{"formula": "(101) twin boundary in MnP-type NiSi with interstitial F", "case": "best interstitial site found, one segregated atom per 1.01 nm² of boundary plane", "xc": "DFT-r2SCAN", "remark": "not checked against measurements", "ΔE for moving the solute from an interstitial site in bulk NiSi to the segregation site (negative = downhill) [eV]": -1.92}